DFT results

hafnium vanadium gallium nitride (HfV3Ga2N2) in P3m1 by PBEsol+DMFT => maximum dynamically screened moment of a d shell in the paramagnetic state 0.462 Bohr magnetons, maximum instantaneous local moment of a d shell 1.879 Bohr magnetons
KMoPO5Cl in P4/nmm by PBEsol+DMFT => maximum dynamically screened moment of a d shell in the paramagnetic state 0.943 Bohr magnetons, maximum instantaneous local moment of a d shell 1.683 Bohr magnetons
Co3C2Se2O10 in C2/m, Fe substituting for Co (site 1 of 2), 1 in 6 by PBEsol+DMFT => maximum dynamically screened moment of a d shell in the paramagnetic state 3.853 Bohr magnetons, maximum instantaneous local moment of a d shell 3.873 Bohr magnetons
Mn2CoAl intermetallic in F-43m, Si replacing Al (Si_Al), 1 out of 8 by PBEsol+DMFT => maximum dynamically screened moment of a d shell in the paramagnetic state 3.225 Bohr magnetons, maximum instantaneous local moment of a d shell 3.464 Bohr magnetons
Mg4IrPtSn2 in P-6m2, Ni substituting for Ir, 1 in 4 by PBEsol+DMFT => maximum dynamically screened moment of a d shell in the paramagnetic state 0.022 Bohr magnetons, maximum instantaneous local moment of a d shell 0.900 Bohr magnetons
calcium vanadium oxide (CaV2O5) in Cmcm by PBEsol+DMFT => maximum dynamically screened moment of a d shell in the paramagnetic state 1.015 Bohr magnetons, maximum instantaneous local moment of a d shell 1.592 Bohr magnetons
titanium tungsten carbide (Ti2W2C3) in C2/m, (0 0 1) slab, film thickness 10.3 Å by PBEsol+DMFT => maximum dynamically screened moment of a d shell in the paramagnetic state 0.064 Bohr magnetons, maximum instantaneous local moment of a d shell 1.536 Bohr magnetons, m*/m_band 1.036
niobium nickel arsenide (Nb2NiAs) in P21/m, (0 1 0) slab, film thickness 5.4 Å by PBEsol+DMFT => maximum dynamically screened moment of a d shell in the paramagnetic state 0.193 Bohr magnetons, maximum instantaneous local moment of a d shell 1.800 Bohr magnetons, m*/m_band 1.212